Calculated properties

HfO2 (Pca21), C on O's site next to Si on Hf's site, charge -1, spin 1/2, on the O site with 4 Hf at a mean 2.18 Å, about C1 symmetry, nucleus: Hf with 6 O at 2.04 to 2.25 Å and 1 C at 2.32 Å, 2.32 Å from the atom with the most spin by PBEsol on HSE06 geometries (remark: this charge is never the stable one; the electron may be partly the host's own; the isotropic part lacks core polarization) → A_iso(¹⁷⁷Hf) 33.6 MHz, dipolar ¹⁷⁷Hf hyperfine coupling constant T (A∥ = a_iso + 2T) 5.50 MHz